{"formula": "amorphous HfO₂ sandwiched between TiN(001) electrodes with 5.2 additional O atoms/nm²", "case": "Ti atom (bonded to 2 O at 1.85 to 2.20 Å and 4 N at 2.07 to 2.15 Å; bonded to the added O; in the electrode's outer plane) at O on N's site (in the electrode's outer plane) in a stack", "xc": "PBEsol ΔSCF on r2SCAN geometries", "remark": "atoms' shifts narrowly missed their lab check; one small model of the interface; the stack has a lower, rebuilt form", "defect-induced shift in the Ti 2p binding energy of the same atom [eV]": 0.04, "contribution of initial-state effects to the titanium 2p XPS shift compared with the same atom without the defect [eV]": 0.10, "screening part of the defect-induced Ti 2p core-level shift (same atom, with vs. without the defect) [eV]": -0.06}